Calculated properties

bond cleavage in (CH3)3CNH2* yielding CH3C(CH2)(CH3)NH2* and H* on the (111) facet of Rh after preadsorption of 1.9 C5H4Et per nm², supercell area of 1.57 nm² by rev-vdW-DF2 (remark: this method missed its lab check on clean surfaces' barriers; the clean surface's cell may differ in width) => TS energy shift, covered minus clean surface, gas-referenced 0.48 eV
Ni(CH2CHCH)* → Ni* + CH2CHCH* (NiAl(110), Al/Ni-terminated, precovered with 6.4 Al(CH3) nm⁻²), supercell area of 0.94 nm² by r²SCAN+rVV10//rev-vdW-DF2 (remark: the same calculation in rev-vdW-DF2 missed its lab check on clean surfaces' barriers; the layer rearranges into a higher form than its reference, and a lower one may exist; it binds differently on the clean surface) => TS energy shift, covered minus clean surface, gas-referenced -0.15 eV
reaction Ti(CH3)Cl3* → TiCl3* + CH3* on Al-terminated γ-TiAl(110) precovered with 6.6 C2H5 per nm², supercell area of 1.37 nm² by r²SCAN+rVV10//rev-vdW-DF2 (remark: the same calculation in rev-vdW-DF2 missed its lab check on clean surfaces' barriers; the barrier may be far too high, as the path may not begin at the reactant's lowest pose; the surface itself rearranges; the energy of spin polarization is rev-vdW-DF2's; the layer rearranges into a higher form than its reference, and a lower one may exist; may include a further rebuilding of the surface; the slab's lower magnetic state isn't used; it binds differently on the clean surface) => TS energy shift, covered minus clean surface, gas-referenced 4.17 eV
(CH3)2NNH2* → CH3N(CH2)NH2* + H* on Ru(0001) at a DMPD precoverage of 1.3 nm⁻², 1.59 nm² cell, dmpd: 2,4-dimethylpentadienyl by optB88-vdW//rev-vdW-DF2 (remark: the same calculation in rev-vdW-DF2 missed its lab check on clean surfaces' barriers; the clean surface's cell may differ in width) => TS energy shift, covered minus clean surface, gas-referenced 0.33 eV
HCHO* → CH2* + O* on Mo(110) precovered with 10.7 F/nm², supercell area of 1.12 nm² by optB88-vdW//rev-vdW-DF2 (remark: the same calculation in rev-vdW-DF2 missed its lab check on clean surfaces' barriers; the layer has a lower arrangement that the search missed; the layer rearranges into a higher form than its reference, and a lower one may exist) => TS energy shift, covered minus clean surface, gas-referenced 0.38 eV
reaction Co(acac)3* → Co(CH3C(O)CHC(CH2)O)(acac)2* + H* on Co/Si-terminated CoSi(100) precovered with 5.1 Cl per nm², 1.56 nm² cell, acac: acetylacetonate by optB88-vdW//rev-vdW-DF2 (remark: the same calculation in rev-vdW-DF2 missed its lab check on clean surfaces' barriers; it binds differently on the clean surface) => TS energy shift, covered minus clean surface, gas-referenced 2.31 eV
the reaction Al(C2H5)* → Al* + C2H5* on Al-terminated Al3Ti(110) precovered with 10.7 C per nm², 1.4 nm² cell by r²SCAN+rVV10//rev-vdW-DF2 (remark: the same calculation in rev-vdW-DF2 missed its lab check on clean surfaces' barriers; the layer has a lower arrangement that the search missed; the surface itself rearranges; may include a further rebuilding of the surface) => TS energy shift, covered minus clean surface, gas-referenced -1.49 eV
reaction Pt(CH3)2(CO)2* → Pt(CH3)2(CO)* + CO* on Si-terminated PtSi(011) (axes b < a < c) precovered with 5.7 Cl per nm², supercell area of 1.58 nm² by optB88-vdW//rev-vdW-DF2 (remark: the same calculation in rev-vdW-DF2 missed its lab check on clean surfaces' barriers; it binds differently on the clean surface) => TS energy shift, covered minus clean surface, gas-referenced 1.48 eV
reaction ScCp2Cl* → ScCp2* + Cl* on Al/Sc-terminated Al3Sc(111) precovered with 6.9 CH3 per nm², supercell area of 2.03 nm² by optB88-vdW//rev-vdW-DF2 (remark: the same calculation in rev-vdW-DF2 missed its lab check on clean surfaces' barriers; it binds differently on the clean surface) => TS energy shift, covered minus clean surface, gas-referenced 1.31 eV
reaction Si3H8(a) + I(a) → SiH3SiH2SiH2(a) + HI(a) on Si-terminated (112) tetragonal MoSi2 precovered to 5.6 I per nm², supercell area of 1.24 nm² by rev-vdW-DF2 (remark: this method missed its lab check on clean surfaces' barriers; the barrier may be far too high, as the path may not begin at the reactant's lowest pose; the surface itself rearranges; the layer rearranges into a higher form than its reference, and a lower one may exist; the search may have missed a lower arrangement of the layer) => TS energy shift, covered minus clean surface, gas-referenced 1.36 eV
reaction AlI3* → AlI2* + I* on Al-terminated θ-CuAl2(001) precovered with 15.7 Al per nm², supercell area of 1.46 nm² by rev-vdW-DF2 (remark: this method missed its lab check on clean surfaces' barriers; the clean surface's value is doubtful) => TS energy shift, covered minus clean surface, gas-referenced 0.24 eV
HCl* → Cl* + H* on Si-terminated Mo3Si(110) with 11.8 O/nm² precoverage, supercell area of 1.35 nm² by r²SCAN+rVV10//rev-vdW-DF2 (remark: the same calculation in rev-vdW-DF2 missed its lab check on clean surfaces' barriers; the layer has a lower arrangement that the search missed; the surface itself rearranges; the clean surface's value is doubtful) => TS energy shift, covered minus clean surface, gas-referenced 0.47 eV
reaction Ir(CH2CHCHCH2)(Cp)* + O* → Ir(CH2CHCCH2)(Cp)* + OH* on Ir(211) precovered with 7.7 O per nm², supercell area of 1.82 nm² by rev-vdW-DF2 (remark: this method missed its lab check on clean surfaces' barriers; the clean surface's cell may differ in width) => TS energy shift, covered minus clean surface, gas-referenced 2.94 eV
reaction H2* → 2 H* on Si-terminated IrSi(011) (axes b < a < c) precovered with 8.9 Cl per nm², supercell area of 1.57 nm² by optB88-vdW//rev-vdW-DF2 (remark: the same calculation in rev-vdW-DF2 missed its lab check on clean surfaces' barriers; it binds differently on the clean surface; the clean surface's value is doubtful) => TS energy shift, covered minus clean surface, gas-referenced -0.22 eV
reaction W(CH3)* → W* + CH3* on Si-terminated tetragonal WSi2(112) precovered with 14.5 Si per nm², supercell area of 1.24 nm² by rev-vdW-DF2 (remark: this method missed its lab check on clean surfaces' barriers; the search may have missed a lower arrangement of the layer) => TS energy shift, covered minus clean surface, gas-referenced 0.33 eV
the reaction SiH4* → SiH3* + H* on Ni/Si-terminated NiSi(111) precovered with 1.9 Me-amd per nm², 1.54 nm² cell, Me-amd: N,N'-dimethylacetamidinate by optB88-vdW//rev-vdW-DF2 (remark: the same calculation in rev-vdW-DF2 missed its lab check on clean surfaces' barriers; the search may have missed a lower arrangement of the layer; the clean surface's cell may differ in width; the clean surface's value is doubtful; it binds differently on the clean surface) => TS energy shift, covered minus clean surface, gas-referenced 0.23 eV